Computed values

Q: What does HSE06-D3//r2SCAN+rVV10 give for Pt(MeCp)Me3 adsorbed on GaN(0001), with NH2 on three in four of the top Ga atoms and NH3 on the rest (coverage 0.95 per nm², intact) (remark: not checked against measurements; the slab has an unscreened polarization field)?
A: The binding energy to the surface (negative if bound) is -0.67 eV.

Task: estimate the r2SCAN+rVV10 result for CF₂ adsorbate on bixbyite In₂O₃(111) bearing 10.1 F per nm² from fluorination (coverage 0.56 per nm², intact) (remark: electrons probably enter the slab's conduction band, so it's sensitive to the cell and method; a lower structure may have been missed; one of several forms of this termination).
Answer: total Bader charge summed over the adsorbate atoms, net of nuclear charge 1.18 e and E_vac(after adsorption) − E_vac(before adsorption) -0.93 eV

Task: estimate the r2SCAN with semicore states result for an O atom (bonded to 2 In and 2 Zn at 1.95 to 2.16 Å) in amorphous In-Ga-Zn oxide (In:Ga:Zn = 2:1:3) (defect-free, quenched sample 4) (remark: such values missed their lab check; a learned potential made the glass).
Answer: ¹⁷O QCC (C_Q) -2.01 MHz

Q: What does ωB97M-V//ωB97X-D3(BJ) give for the gas-phase ligand exchange Nb((CH3)3CN)(N(CH3)2)3 + Zn(C2H5)2 → Nb((CH3)3CN)(N(CH3)2)2(C2H5) + Zn(N(CH3)2)(C2H5) (remark: not checked against measurements)?
A: The H(products) − H(reactants) at 298 K is 60.7 kJ mol⁻¹, the Δ_rG(100 °C, 1 bar) is 50.2 kJ mol⁻¹, the Δ_rG(200 °C, 1 bar) is 47.8 kJ mol⁻¹, the Δ_rG(300 °C, 1 bar) is 45.4 kJ mol⁻¹ and the Δ_rG(400 °C, 1 bar) is 43.0 kJ mol⁻¹.

Task: estimate the RPBE//rev-vdW-DF2 result for the fragmentation of surface-bound CH₃C(CH)N into CH₃CN and CH adsorbates on NiSi(010) (Ni and Si in the terminating layer, unit cell edges b < a < c) (remark: the barrier may be too low, as DFT didn't follow the whole path).
Answer: activation energy from the adsorbed reactant 1.28 eV

Task: estimate the rev-vdW-DF2 result for the band of the Si-O stretch of OH bonded to Si (mixed with the motion of the slab's own bonds; bend of OH bonded to Si; the higher in wavenumber of 2 such; 2 modes per cell) at the reacting site before the step O-MoCl4* + SiH4 → O-MoHCl3* + SiH3Cl (earlier: MoCl5 binds at O-H and loses Cl as HCl) on SiO₂(101) (α-cristobalite, 4.9 single silanols/nm²) (1.6 nm² cell) (remark: such values missed their lab check in r2SCAN+rVV10).
Answer: intensity-weighted mean harmonic frequency 947 1/cm

Q: What does r2SCAN-D4//ωB97X-D3(BJ) give for the gas-phase protolysis ScCp3 + CH3OH → Sc(CH3O)Cp2 + CpH (remark: the same calculation in ωB97M-V missed its lab check on activation energies)?
A: The ΔH‡ (298 K, singlet path, vs. separated reactants) is -44.1 kJ mol⁻¹.

Task: estimate the DFT (r2SCAN) result for C at the Mo/SiO₂ coincidence phase boundary, (110) plane of Mo against the O-terminated (0001) plane of α-quartz SiO₂ (most stable site, one solute atom per 1.19 nm², matched at 17:6 surface cells, rotated by 4.7°, SiO2 strained by -0.9% and -4.3%) (remark: an idealized interface, with no sites tried inside the SiO2; the partner has distorted).
Answer: Bader charge of the C solute -1.55 e and Voronoi volume of the C solute 9.4 Å³

Task: estimate the hybrid DFT (HSE06) result for the complex formed by a Cl substitutional on O and an Y substitutional on Al in sapphire (aluminum oxide) (charge +2, spin 1/2, about C1 symmetry, nucleus: Al with 5 O at 1.78 to 2.02 Å, 2.37 Å from the atom with the most spin) (remark: the isotropic part lacks core polarization).
Answer: principal ²⁷Al hyperfine coupling of smallest magnitude -14.2 MHz, intermediate-magnitude principal value of the ²⁷Al hyperfine tensor -15.1 MHz and largest-magnitude principal value of the ²⁷Al hyperfine tensor -15.7 MHz

Task: estimate the optB88-vdW//rev-vdW-DF2 result for the reaction SiI3N(CH3)2* → SiI2N(CH3)2* + I* on Si-terminated ZrSi2(021) (axes c < a < b) (remark: not checked against measurements).
Answer: surface reaction energy ΔE, each adsorbate in its own cell -1.62 eV

Task: estimate the DD-r2SCAN result for the complex formed by a Ga substitutional on Si and a Si vacancy in 4H-silicon carbide (on the hexagonal site of Si and the quasi-cubic site of Si, net spin 3 μB at charge -2 and 2 μB at charge -3) (remark: the spin is unsure; the pair isn't bound at some charges; such barriers missed their lab check, and real ones can be far lower).
Answer: Marcus barrier for electron capture in charge state -2 0.08 eV

Task: estimate the DFT (LDA) result for wurtzite AlN co-doped with Ca (16.7% of cation sites) and Ti (16.7% of cation sites) ((0001) film at +1% biaxial strain, one quasi-random Al32Ca8Ti8N48 cell, uniform polarization reversal through the layered hexagonal structure) (remark: not checked against measurements).
Answer: polarization reversal barrier 222.6 meV per formula unit, relative energy of the reversed state (initial state = 0, dopants not redistributed) -6.1 meV per formula unit and P_sp (half the switching charge along c) 113.2 μC cm⁻²

Q: What does RPBE at r2SCAN's lattice give for a vacancy of P next to interstitial H in zinc-blende InP (F-43m) (charge +2, C3v symmetry, local vibrational mode: the 2nd highest of 2, a bend or wag of H across its bond to In, 2-fold degenerate)?
A: The harmonic vibrational frequency (64-site supercell, single k-point) is 403 1/cm.

Q: What does rev-vdW-DF2 give for a 4-atom Sn cluster on bare GaAs(110) (lowest form found, unreacted with the surface) (remark: the same calculation in r2SCAN+rVV10 missed its lab check; the program warned about an electronic state; the flat form isn't level)?
A: The cluster binding energy per atom with respect to atoms in vacuum (> 0 if bound) is 3.00 eV.

Q: What does r2SCAN+rVV10 give for a single Pd adatom on Ir(111) (remark: this method missed its lab check on metal adatoms)?
A: The E_ads (vs. isolated atom, negative = bound) is -4.014 eV.

Q: What does hybrid DFT (HSE06) give for P on Si's site next to Ti on Si's site in beta-Si3N4 (P63/m) (charge -2, spin 1/2, about C1 symmetry, nucleus: Si with 4 N at 1.68 to 1.75 Å, 3.1 Å from the atom with the most spin, the lower in isotropic coupling's size of 2 such)?
A: The net unpaired spin inside the atomic Voronoi polyhedron is 0.011 electrons, the s-orbital spin population in the atom's PAW sphere is 0.002 electrons, the p-projected spin magnetization within the atom's PAW sphere is 0.001 electrons and the d-projected spin magnetization within the atom's PAW sphere is 0.002 electrons.